Simulation summary

Calculations on the reaction RuO4 → RuO4* (in which the surface's Si-N bond parts) at a full inhibitor layer of HCOOH (bound by HCOOH + NH2* → CHO2* + NH3; 4.3 per nm²), less one molecule per cell, on a-Si₃N₄ with 4.3 NH₂/nm² and 4.3 NH/nm² (at a gas pressure of 10 Pa, in a 1.16 nm² simulation cell) with transition-state theory on HSE06-D3(BJ)//r²SCAN+rVV10 (remark: not checked against measurements; a higher saddle may lie on the way; from a constrained structure, not a true saddle; its edge-sharing tetrahedra may be unusually reactive; one patch of a glass that a learned potential made; other bonds change too; the product can fall back, so it assumes a further step that takes 1 s; the slab has a lower form; with estimated vibrations) yield a log₁₀ of the net reaction rate per surface site (s⁻¹) at 150 °C, side reactions ignored of -16.3, a log₁₀ of the net reaction rate per surface site (s⁻¹) at 250 °C, side reactions ignored of -13.0 and a log₁₀ of the net reaction rate per surface site (s⁻¹) at 350 °C, side reactions ignored of -10.8. With transition-state theory on HSE06-D3(BJ)//r²SCAN+rVV10, we obtain for the reaction SiMe2(nBu)(NMe2) → SiMe2(nBu)* + NMe2* (SiMe2(nBu)(NMe2) = butyl(dimethylamino)dimethylsilane) on a-HfO₂ (6.7 OH/nm²) (at a gas pressure of 10 Pa, in a 1.19 nm² simulation cell) (remark: r2SCAN+rVV10 missed its lab check on sticking probabilities; a lower path may exist; crowded by its periodic images; one patch of a glass that a learned potential made; the product can fall back, so it assumes a further step that takes 1 s; with estimated vibrations) a log₁₀ of the net reaction rate per surface site (s⁻¹) at 150 °C, side reactions ignored of -21.0, a log₁₀ of the net reaction rate per surface site (s⁻¹) at 250 °C, side reactions ignored of -19.3, a log₁₀ of the net reaction rate per surface site (s⁻¹) at 350 °C, side reactions ignored of -19.0 and a log₁₀ of the net reaction rate per surface site (s⁻¹) at 450 °C, side reactions ignored of -18.8. Calculations on the reaction phenol → OPh* + H* (by O-H scission) on a-Al₂O₃ (7.2 OH/nm²) (at a gas pressure of 10 Pa, in a 1.11 nm² simulation cell) with transition-state theory on optB88-vdW//r²SCAN+rVV10 (remark: r2SCAN+rVV10 missed its lab check on sticking probabilities; a lower path may exist; includes a surface proton's move; one patch of a glass that a learned potential made; the product can fall back, so it assumes a further step that takes 1 s; the slab has a lower form; with estimated vibrations) yield a log₁₀ of the net reaction rate per surface site (s⁻¹) at 150 °C, side reactions ignored of -0.9, a log₁₀ of the net reaction rate per surface site (s⁻¹) at 250 °C, side reactions ignored of -2.2, a log₁₀ of the net reaction rate per surface site (s⁻¹) at 350 °C, side reactions ignored of -4.1 and a log₁₀ of the net reaction rate per surface site (s⁻¹) at 450 °C, side reactions ignored of -5.5. With transition-state theory on r²SCAN+rVV10, we obtain for the reaction HfI4 → HfI3* + I* at a full inhibitor layer of 3-hexyne (bound by hexyne → C6H9* + ½ H2; 3.2 per nm²), less one molecule per cell, on clean ruthenium (0001) surface (at a gas pressure of 10 Pa, in a 1.57 nm² simulation cell) (remark: not checked against measurements; from a constrained structure, not a true saddle; other bonds change too; the inhibitors move aside, over an unknown barrier; the rate leaves out the wait in a deeper state, so may be far too fast; the top may be a constrained point on the way into the layer; with estimated vibrations) a log₁₀ of the net reaction rate per surface site (s⁻¹) at 150 °C, side reactions ignored of 0.5, a log₁₀ of the net reaction rate per surface site (s⁻¹) at 250 °C, side reactions ignored of 0.2 and a log₁₀ of the net reaction rate per surface site (s⁻¹) at 350 °C, side reactions ignored of 0.1. Calculations on the reaction SiMe3(NMe2) → SiMe3* + NMe2* (opening one of the surface's Si-O bonds; SiMe3(NMe2) = (dimethylamino)trimethylsilane) on amorphous SiO2 with 4.1 Si-CH3 per nm² (1.45 nm² cell, gas at 10 Pa) with transition-state theory on HSE06-D3(BJ)//r²SCAN+rVV10 (remark: r2SCAN+rVV10 missed its lab check on sticking probabilities; a higher saddle may lie on the way; an unconfirmed saddle; may include the release of crowding strain; one patch of a glass that a learned potential made; the product can fall back, so it assumes a further step that takes 1 s; the slab may have a lower form; with estimated vibrations) yield a log₁₀ of the net reaction rate per surface site (s⁻¹) at 150 °C, side reactions ignored of -26.7, a log₁₀ of the net reaction rate per surface site (s⁻¹) at 250 °C, side reactions ignored of -24.5, a log₁₀ of the net reaction rate per surface site (s⁻¹) at 350 °C, side reactions ignored of -23.0 and a log₁₀ of the net reaction rate per surface site (s⁻¹) at 450 °C, side reactions ignored of -21.9. With transition-state theory on r²SCAN+rVV10, we obtain for the reaction Hf(MeCp)2Me(OMe) → Hf(MeCp)2(OMe)* + Me* (Hf(MeCp)2Me(OMe) = methoxo(methyl)bis(methylcyclopentadienyl)hafnium) at a full inhibitor layer of butanal (bound by butanal → C4H7O* + ½ H2; 4.0 per nm²) on clean tungsten (110) surface (at a gas pressure of 10 Pa, in a 1.48 nm² simulation cell) (remark: not checked against measurements; an unconfirmed saddle; the product can fall back, so it assumes a further step that takes 1 s; with estimated vibrations) a log₁₀ of the net reaction rate per surface site (s⁻¹) at 150 °C, side reactions ignored of -29.9, a log₁₀ of the net reaction rate per surface site (s⁻¹) at 250 °C, side reactions ignored of -27.5 and a log₁₀ of the net reaction rate per surface site (s⁻¹) at 350 °C, side reactions ignored of -25.8. Calculations on the reaction RuO4 → RuO3* + O* at a full inhibitor layer of CF3COOH (bound by CF3COOH → C2O2F3* + ½ H2; 5.6 per nm²) on clean (100) surface of TiN (at a gas pressure of 10 Pa, in a 1.78 nm² simulation cell) with transition-state theory on rev-vdW-DF2//r²SCAN+rVV10 (remark: not checked against measurements; from a constrained structure, not a true saddle; its electronic state is in doubt; other bonds change too; the inhibitors move aside, over an unknown barrier; the product can fall back, so it assumes a further step that takes 1 s; the top may be a constrained point on the way into the layer; with estimated vibrations) yield a log₁₀ of the net reaction rate per surface site (s⁻¹) at 150 °C, side reactions ignored of -29.1, a log₁₀ of the net reaction rate per surface site (s⁻¹) at 250 °C, side reactions ignored of -23.7 and a log₁₀ of the net reaction rate per surface site (s⁻¹) at 350 °C, side reactions ignored of -21.4.